First-principles data

compound & system & method & remark & result \\
\hline
the gas-phase oxidative addition Rh(EtCp) + H2 → RhH2(EtCp) & - & PBE0-D3(BJ) on a saddle from the learned potential OrbMol-v2 & not checked against measurements; DFT didn't confirm this saddle & transition-state electronic energy relative to the separated reactants (triplet path, step 1 of 2) -2.1 kJ/mol \\
gas-phase addition pathway from VOCl3 + BH3 to VH(BH2O)Cl3 & - & ωB97M-V on a saddle from the learned potential OrbMol-v2 & not checked against measurements; DFT didn't confirm this saddle & ΔE_el(separated reactants → TS) for step 1 of 2 on the singlet potential energy surface -14.5 kJ mol⁻¹ \\
gas-phase oxidative addition of H2 to Fe(CO)4 to form FeH2(CO)4 & - & r²SCAN-D4 on a saddle from the learned potential OrbMol-v2 & not checked against measurements; DFT didn't confirm this saddle & transition-state electronic energy relative to the separated reactants (triplet path) 160.4 kJ/mol \\
gas-phase insertion pathway from NiCl2 + SiH2 to Ni(SiH2Cl)Cl & - & ωB97M-V on a saddle from the learned potential OrbMol-v2 & not checked against measurements; DFT didn't confirm this saddle & electronic energy change from the separated reactants to the transition structure on the singlet potential energy surface 62.4 kJ mol⁻¹ \\
gas-phase oxidative addition MoCp(CO)(NO) + H2 → MoH2Cp(CO)(NO) & - & ωB97M-V on a saddle from the learned potential OrbMol-v2 & not checked against measurements; DFT didn't confirm this saddle & ΔE_el(separated reactants → TS) for step 1 of 2 on the singlet potential energy surface -3.2 kJ mol⁻¹; ΔE_el(separated reactants → TS) for step 2 of 2 on the singlet potential energy surface -111.6 kJ mol⁻¹ \\
gas-phase abstraction MoH2Cp2 + H → MoHCp2 + H2 & - & ωB97M-V on a saddle from the learned potential OrbMol-v2 & not checked against measurements; DFT didn't confirm this saddle & ΔE_el(TS) vs. isolated reactants for the S = 1/2 path -13.6 kJ mol⁻¹ \\
the gas-phase abstraction Ta(CH3)3Cl2 + H → Ta(CH3)3Cl + HCl & - & PW6B95-D3(BJ) on a saddle from the learned potential OrbMol-v2 & not checked against measurements; DFT didn't confirm this saddle; strong spin-orbit coupling is left out & ΔE_el(TS) vs. isolated reactants for the S = 1/2 path -10.5 kJ mol⁻¹ \\
gas-phase protolysis CoCp2 + HCl → CoCpCl + CpH & - & ωB97M-V on a saddle from the learned potential OrbMol-v2 & not checked against measurements; DFT didn't confirm this saddle & transition-state electronic energy relative to the separated reactants (quartet path) 40.4 kJ/mol \\
gas-phase abstraction from Nb(CH3)3Cl2 by SiH3 to form Nb(CH3)3Cl and SiH3Cl & - & ωB97M-V on a saddle from the learned potential OrbMol-v2 & not checked against measurements; DFT didn't confirm this saddle & ΔE_el(TS) vs. isolated reactants for the S = 1/2 path -62.6 kJ mol⁻¹ \\
gas-phase addition pathway from MoO2Br2 + NH3 to Mo(NH2O)(OH)Br2 & - & PBE0-D3(BJ) on a saddle from the learned potential OrbMol-v2 & not checked against measurements; DFT didn't confirm this saddle & electronic energy change from the separated reactants to the transition structure on the singlet potential energy surface 327.1 kJ mol⁻¹ \\
metathesis reaction TiCl4 + Zn(C2H5)2 → Ti(C2H5)Cl3 + Zn(C2H5)Cl in the gas phase & - & PBE0-D3(BJ) on a saddle from the learned potential OrbMol-v2 & not checked against measurements; DFT didn't confirm this saddle & electronic energy change from the separated reactants to the transition structure on the singlet potential energy surface -5.7 kJ mol⁻¹ \\
gas-phase oxidative addition TaHCp2 + H2 → TaH3Cp2 & - & ωB97M-V on a saddle from the learned potential OrbMol-v2 & not checked against measurements; DFT didn't confirm this saddle; strong spin-orbit coupling is left out & transition-state electronic energy relative to the separated reactants (triplet path) 264.0 kJ/mol \\
gas-phase oxygen atom transfer reaction MoO2I2 + CO → MoOI2 + CO2 & - & PW6B95-D3(BJ) on a saddle from the learned potential OrbMol-v2 & not checked against measurements; DFT didn't confirm this saddle & transition-state electronic energy relative to the separated reactants (triplet path) 229.0 kJ/mol \\
gas-phase addition pathway from MoO2I2 + CH3OH to Mo(OHCH2O)(OH)I2 & - & r²SCAN-D4 on a saddle from the learned potential OrbMol-v2 & not checked against measurements; DFT didn't confirm this saddle & electronic energy change from the separated reactants to the transition structure on the singlet potential energy surface 240.2 kJ mol⁻¹ \\
metathesis reaction PtCl2(CO)2 + Si2H6 → PtHCl(CO)2 + SiH3SiH2Cl in the gas phase & - & ωB97M-V on a saddle from the learned potential OrbMol-v2 & not checked against measurements; DFT didn't confirm this saddle & electronic energy change from the separated reactants to the transition structure on the singlet potential energy surface 82.7 kJ mol⁻¹ \\
gas-phase oxidative addition of H2 to RhCl(PF3) to form RhH2Cl(PF3) & - & PW6B95-D3(BJ) on a saddle from the learned potential OrbMol-v2 & not checked against measurements; DFT didn't confirm this saddle & ΔE_el(separated reactants → TS) for step 2 of 2 on the singlet potential energy surface -84.5 kJ mol⁻¹ \\
gas-phase oxidative addition of H2 to MoCl4 to form MoH2Cl4 & - & PBE0-D3(BJ) on a saddle from the learned potential OrbMol-v2 & not checked against measurements; DFT didn't confirm this saddle & transition-state electronic energy relative to the separated reactants (triplet path) 252.6 kJ/mol \\
gas-phase insertion pathway from ZrF4 + SiCl2 to Zr(SiCl2F)F3 & - & PW6B95-D3(BJ) on a saddle from the learned potential OrbMol-v2 & not checked against measurements; DFT didn't confirm this saddle & ΔE_el(separated reactants → TS) for step 2 of 2 on the singlet potential energy surface -44.6 kJ mol⁻¹ \\
gas-phase oxidative addition of N2H4 to W(CO)5 to form W(NH2)2(CO)5 & - & r²SCAN-D4 on a saddle from the learned potential OrbMol-v2 & not checked against measurements; DFT didn't confirm this saddle & electronic energy change from the separated reactants to the transition structure on the singlet potential energy surface 111.8 kJ mol⁻¹ \\
gas-phase oxidative addition of NH3 to RuCl4 to form RuH(NH2)Cl4 & - & ωB97M-V on a saddle from the learned potential OrbMol-v2 & not checked against measurements; DFT didn't confirm this saddle; a ground state's spin is unsure & transition-state electronic energy relative to the separated reactants (triplet path) 226.5 kJ/mol \\
the gas-phase ligand exchange RhCl(CO)2 + Zn(C2H5)2 → Rh(C2H5)(CO)2 + Zn(C2H5)Cl & - & ωB97M-V on a saddle from the learned potential OrbMol-v2 & not checked against measurements; DFT didn't confirm this saddle & ΔE_el(separated reactants → TS) for step 2 of 2 on the singlet potential energy surface -161.7 kJ mol⁻¹ \\
gas-phase oxidative addition of SiH4 to W(CO)5 to form WH(SiH3)(CO)5 & - & r²SCAN-D4 on a saddle from the learned potential OrbMol-v2 & not checked against measurements; DFT didn't confirm this saddle & ΔE_el(separated reactants → TS) for step 2 of 2 on the singlet potential energy surface -88.0 kJ mol⁻¹ \\
gas-phase insertion pathway from TiI4 + SiH2 to Ti(SiH2I)I3 & - & PBE0-D3(BJ) on a saddle from the learned potential OrbMol-v2 & not checked against measurements; DFT didn't confirm this saddle & ΔE_el(separated reactants → TS) for step 2 of 2 on the singlet potential energy surface -192.4 kJ mol⁻¹ \\
the gas-phase ligand exchange Rh(Me-amd)(CO)2 + AlH3 → RhH(CO)2 + AlH2(Me-amd) & Me-amd: N,N'-dimethylacetamidinate & PW6B95-D3(BJ) on a saddle from the learned potential OrbMol-v2 & not checked against measurements; DFT didn't confirm this saddle & ΔE_el(separated reactants → TS) for step 2 of 2 on the singlet potential energy surface -180.4 kJ mol⁻¹ \\